formula	symmetry	system	functional	remark	result
non-crystalline In–Ga–Zn oxide with [In]:[Ga]:[Zn] = 1:1:2	-	O atom (bonded to 1 In, 1 Ga and 1 Zn; 3.82 Å from the defect) at interstitial H (charge +1; as a hydroxyl; nearest metals Zn at 2.3 Å, Zn at 2.6 Å, Zn at 2.6 Å, In at 2.7 Å and In at 2.8 Å)	DFT (r2SCAN)	not checked against measurements; a learned potential made the glass; without the cell's charged background, about 0.2 eV higher per unit of positive charge; with the core hole its sign may differ	initial-state O 1s core-level binding energy shift relative to the O average in the defect-free film 0.00 eV; initial-state contribution to the O 1s binding energy shift, referenced to the same atom with no defect present 0.17 eV
V_O in amorphous Ga-Zn-O (Ga:Zn = 1:2 at. ratio)	-	156-atom cell, configuration 4	HISS	a learned potential made the glass; not checked against measurements	depth of the thermodynamic transition level ε(+2/0) below the CBM, using the most stable site for each charge 0.36 eV
Ni solute at the fcc Rh Σ5 (001) twist grain boundary	-	1 solute atom per 0.72 nm²	DFT (r2SCAN)	this method missed its lab check	E$_{seg}$,min (from a bulk Rh substitutional site, negative if bound) -0.15 eV
ZrAl	Cmcm	interstitial Zr, having pushed one Al off its site	DFT (r2SCAN)	may depend on the cell's size; another form may be the real one	relaxation volume in a 192-site supercell 28.2 Å3; nearest defect atom–Al distance 2.81 Å
Ge vacancy near the interface of pseudomorphic Si$_{0.5}$Ge$_{0.5}$ on Si(001)	-	distance into Si$_{0.5}$Ge$_{0.5}$ from interface 1: 0.7 Å, first coordination shell of 1 Ge and 3 Si	hybrid DFT (HSE06)	one site in one model	net spin magnetic moment in charge state -2 0.00 μ_B; R$_{min}$(Si-Si) across the vacancy (charge -2) 2.56 Å
Si(100)-(2×1):Cl with Cl–Si–Si–Cl dimers	-	surface Si atom (bonded to 4 Si and Cl; 2.9 Å below the adsorbate-free surface's top heavy atom) beside intact adsorbed 1,3-dimethylimidazol-2-ylidene, adsorbed at an areal density of 0.85/nm²	PBEsol ΔSCF on r2SCAN+rVV10 geometries	a bond of the surface opens	E$_B$(Si 2p3/2) (adsorbate-free surface E$_{vac}$ = 0, calibrated to one experimental line) 105.35 eV; Si 2p3/2 chemical shift referenced to the substrate's own Si 2p3/2 line 0.34 eV
RhAl	Pm-3m	free-standing 1.89 nm thick (110) film, 9 atomic layers, 300 K, current along [001]	PBEsol + non-self-consistent spin-orbit coupling on rescaled r2SCAN geometries	not checked against measurements	width-normalized ballistic conductance 13.1 G₀/nm; Sharvin conductance per unit area 0.536 ×10¹⁵ S/m²; conductance per unit cross section relative to bulk in the ballistic limit 1.12; conductivity relative to bulk at the same constant relaxation time 0.903
VSi2	P6222	H trapped at a vacancy of Si, H next to 2 V and 1 Si	DFT (r2SCAN)	-	lowest of the three local vibrational mode energies of H (host atoms fixed) 72 meV; intermediate ħω of the three localized H modes in a rigid host lattice 123 meV; ħω_max of the three H modes (fixed host) 133 meV
a free-standing (100) film of 6 cation layers cut from monoclinic (P21/c) ZrO2	-	with 1 HCl taken up on each face per 28 Å² cell	r2SCAN+rVV10	not checked against measurements	out-of-plane distance between metal-ion layers 1 and 2, numbered from each free surface and averaged over the two 2.267 Å; out-of-plane distance between metal-ion layers 2 and 3, numbered from each free surface and averaged over the two 2.806 Å; out-of-plane distance between metal-ion layers 3 and 4, numbered from each free surface and averaged over the two 2.262 Å
β-Si3N4(0001) with 6.0 NH2 and 6.0 NH per nm², after adsorbing 2.7 HF per nm²	-	reaction HF(g) → HF(surface, split or whole), 1.50 nm² cell	RPBE//r2SCAN+rVV10	not checked against measurements	mean energy change of the reaction on going from zero to this coverage -0.93 eV; average reaction energy from 1.3 per nm² to this coverage -0.99 eV
gaseous WCpH	-	name: (cyclopentadienyl)hydridotungsten	ωB97X-D3(BJ)	-	zero-point energy correction 2.416 eV
Σ37 (750)[001] symmetric tilt grain boundary in bcc Mo	-	-	r2SCAN + Landauer transport	this method missed its lab check	resistance-area product 0.640 fΩ m²; mean electron reflection probability 43.1 %; Landauer conductance divided by cross-sectional area 0.6735 ×10¹⁵ S/m²